DFT results

According to PBEsol, orthorhombic InGaPSb [Pmm2, no. 25] has a compression modulus of 58 GPa.